With r²SCAN+rVV10, we obtain for Sr2In3Bi3 intermetallic (Pmmm) a permittivity at 633 nm (ε1) of -17 and a permittivity at 633 nm (ε2) of 21. With r²SCAN, we obtain for MgCu2Ga intermetallic (Fm-3m) a permittivity at 633 nm (ε1) of 13 and a permittivity at 633 nm (ε2) of 15. Calculations on CaSc5In6 (Immm) with r²SCAN yield a permittivity at 633 nm (ε1) of 0.37 and a permittivity at 633 nm (ε2) of 21. With r²SCAN, we obtain for Pd5Cu2Au5 (C2/m) a permittivity at 633 nm (ε1) of -7.7 and a permittivity at 633 nm (ε2) of 16. Calculations on Zr6NiAs2 (zirconium nickel arsenide) (P-62m) with r²SCAN yield a permittivity at 633 nm (ε1) of 2.2 and a permittivity at 633 nm (ε2) of 20. Calculations on V6MnFe intermetallic (Pm-3) with r²SCAN yield a permittivity at 633 nm (ε1) of -8.8 and a permittivity at 633 nm (ε2) of 35. With r²SCAN, we obtain for Rb2K2Hg2O (rubidium potassium mercury oxide) (C2/m) a permittivity at 633 nm (ε1) of 1.4 and a permittivity at 633 nm (ε2) of 3.7. Calculations on CaScZn4 (F-43m) with r²SCAN yield a permittivity at 633 nm (ε1) of -16 and a permittivity at 633 nm (ε2) of 10. With r²SCAN, we obtain for Sc2TiAl intermetallic (P4/mmm) a permittivity at 633 nm (ε1) of -5.4 and a permittivity at 633 nm (ε2) of 18. With r²SCAN, we obtain for Ca4PdZn3 intermetallic (Pmm2) a permittivity at 633 nm (ε1) of -9.5 and a permittivity at 633 nm (ε2) of 9.0. With r²SCAN, we obtain for BaCa2YPt intermetallic (P4/mmm) a permittivity at 633 nm (ε1) of -2.3 and a permittivity at 633 nm (ε2) of 12. With r²SCAN, we obtain for WMoMn4 intermetallic (F-43m) a permittivity at 633 nm (ε1) of 5.0 and a permittivity at 633 nm (ε2) of 32. With r²SCAN, we obtain for MoNiGe (Pnma) a permittivity at 633 nm (ε1) of 4.1 and a permittivity at 633 nm (ε2) of 26. With r²SCAN, we obtain for SrRh2Al5 intermetallic (Immm) a permittivity at 633 nm (ε1) of -8.2 and a permittivity at 633 nm (ε2) of 10. Calculations on HfTi3C2Sb2 (P3m1) with r²SCAN yield a permittivity at 633 nm (ε1) of -3.6 and a permittivity at 633 nm (ε2) of 21. With r²SCAN, we obtain for Mg4HfIn5 (P4/mmm) a permittivity at 633 nm (ε1) of -19 and a permittivity at 633 nm (ε2) of 25. With r²SCAN, we obtain for Y2Cu2Al3 intermetallic (C2/m) a permittivity at 633 nm (ε1) of -3.5 and a permittivity at 633 nm (ε2) of 21. Calculations on Cr3AlC2 (chromium aluminum carbide) (P63/mmc) with r²SCAN yield a permittivity at 633 nm (ε1) of 2.8 and a permittivity at 633 nm (ε2) of 16. Calculations on MnTeF2 (R-3m) with r²SCAN+U+rVV10 yield a permittivity at 633 nm (ε1) of -2.8 and a permittivity at 633 nm (ε2) of 0.67. With r²SCAN, we obtain for Ti3Pd4P4 (titanium palladium phosphide) (Pm) a permittivity at 633 nm (ε1) of 4.6 and a permittivity at 633 nm (ε2) of 23. Calculations on ZrNiIn intermetallic (P-62m) with r²SCAN yield a permittivity at 633 nm (ε1) of 4.0 and a permittivity at 633 nm (ε2) of 30. Calculations on HfPtCuGa intermetallic (F-43m) with r²SCAN yield a permittivity at 633 nm (ε1) of -7.2 and a permittivity at 633 nm (ε2) of 27. Calculations on C15 CeOs2 with r²SCAN yield a permittivity at 633 nm (ε1) of -3.9 and a permittivity at 633 nm (ε2) of 24. With r²SCAN, we obtain for YbAgGa2 (Pnma) a permittivity at 633 nm (ε1) of 5.8 and a permittivity at 633 nm (ε2) of 27.